First-principles data

1. BaAl2Ge2 [Pnma]: r²SCAN+rVV10 net spin moment 0.00 μB per atom
2. LaCuO3 [R-3c]: r²SCAN+U net spin moment 0.00 μB per atom
3. TlBrCl [Fmm2]: HSEsol net spin moment 0.00 μB per atom
4. LaIr3Ge2 [P6/mmm, No. 191]: r²SCAN net spin moment 0.00 μB per atom
5. ScNi2Si3 [I4/mmm, No. 139]: PBEsol net spin moment 0.00 μB per atom
6. CaBeSe2 [I-42d, No. 122]: r²SCAN net spin moment 0.00 μB per atom
7. ordered Mg0.2Cd0.8O [P3m1, No. 156]: r²SCAN net spin moment 0.00 μB per atom
8. TiTaSe [P4/nmm, No. 129]: PBEsol net spin moment 0.00 μB per atom
9. Ba4VN4 [P-1, No. 2]: r²SCAN+rVV10 net spin moment 0.00 μB per atom
10. layered perovskite distrontium ruthenate: revTPSS net spin moment 0.00 μB per atom
11. Cu2MgSnSe4 [I-42m]: r²SCANh net spin moment 0.00 μB per atom
12. Sr2MgGe2N2 [P21/m]: r²SCAN net spin moment 0.00 μB per atom
13. CoScTe [F-43m, No. 216]: r²SCAN+rVV10 net spin moment 0.00 μB per atom
14. Ba2Ti2O5 [P4/mmm, No. 123]: r²SCAN net spin moment 0.00 μB per atom
15. Mg2TaN3 [Cmc21]: PBE0 net spin moment 0.00 μB per atom
16. KAu4Ga4 [P42/nmc, No. 137]: r²SCAN+rVV10 net spin moment 0.00 μB per atom
17. Ba2MgGe2O7 [P-421m]: r²SCAN net spin moment 0.00 μB per atom
18. PaPd9In2 [P4/mmm, No. 123]: r²SCAN net spin moment 0.00 μB per atom
19. LiNb10O18 [P21/c, No. 14]: r²SCAN net spin moment 0.00 μB per atom
20. HoRuGa3 [Pm-3m, No. 221]: r²SCAN (remark: 4f moments left out) net spin moment 0.00 μB per atom
21. Cd2ZnS3 [Cmc21, No. 36]: r²SCAN+rVV10 net spin moment 0.00 μB per atom
22. Zn3In2Te6 [Cm]: r²SCAN net spin moment 0.00 μB per atom
23. In4SnTe7 [Pc, No. 7]: r²SCAN+rVV10 net spin moment 0.00 μB per atom
24. CsPaO3 [Pm-3m]: r²SCAN net spin moment 0.00 μB per atom